First-principles data

- Mg/Ga2AsP(001) Schottky junction: r2SCAN with HSE06 band edges (remark: this method failed a lab check: a barrier's change between two contacts on one III–V crystal; this method failed a lab check: a barrier's change between two nitrides or other such compounds on Si or Ge) electron barrier 1.06 eV, hole barrier 0.75 eV
- In(101)/Bi2O3(010): r2SCAN+rVV10 with HSE06 band edges (remark: this method failed a lab check: a barrier's change between two metals on one substrate) electron barrier 0.43 eV
- Nb5Se4(110)/monoclinic BiVO4(11-1): r2SCAN+rVV10 with HSE06 band edges (remark: this method failed a lab check: a barrier's change between two metals on one substrate) electron barrier 0.54 eV
- ZrRu(110)/Pb2ZrTiO6(100) [perovskite (110)]: r2SCAN+rVV10 with HSE06 band edges (remark: this method failed a lab check: a barrier's change between two metals on one substrate) electron barrier 0.53 eV, hole barrier 2.58 eV
- I4/mmm HfH2(101) on Pbca ZnSb(010): r2SCAN+rVV10 with HSE06 band edges (remark: this method failed a lab check: a barrier's change between two metals on one substrate) electron barrier 0.38 eV, hole barrier 0.19 eV
- Sc/CdTe(001) Schottky junction: r2SCAN with HSE06 band edges (remark: this method failed a lab check: a barrier's change between two contacts on one III–V crystal; this method failed a lab check: a barrier's change between two nitrides or other such compounds on Si or Ge) electron barrier -0.03 eV
- LaSb(100)/PbF2(110): r2SCAN+rVV10 with HSE06 band edges (remark: this method failed a lab check: a barrier's change between two metals on one substrate) electron barrier 1.34 eV
- ML PbI2 contacted by Ga(010): r2SCAN+rVV10 with HSE06 band edges (remark: this method failed a lab check: a barrier's change between two contacts, against spectra) electron barrier -0.167 eV
- V3Sn(100)/CsPbCl3(100): r2SCAN+rVV10 with HSE06 band edges (remark: this method failed a lab check: a barrier's change between two metals on one substrate) electron barrier 1.00 eV
- YCu2/Ga2AsSb(001) Schottky junction: r2SCAN with HSE06 band edges (remark: this method failed its lab check) electron barrier -0.06 eV, hole barrier 0.47 eV
- Au(001) on LiTaO3(11−20): r2SCAN+rVV10 with HSE06 band edges electron barrier 1.44 eV
- Y/AlSb(001) Schottky junction: r2SCAN with HSE06 band edges (remark: this method failed a lab check: a barrier's change between two contacts on one III–V crystal; this method failed a lab check: a barrier's change between two nitrides or other such compounds on Si or Ge) electron barrier 0.57 eV